Computed values

r²SCAN run on Cu3AsS4 (I-42m), neutral Cu vacancy, site 2a at 0 0 0, Cu-rich finished: formation enthalpy = 0.6 eV
r²SCAN+rVV10 run on BaSn2O2(OH)2 (P21/m), (10-1) surface, ending in H (out of OH) over O (out of OH) and H finished: outward relaxation of surface H atoms relative to the slab center = 0.20 Å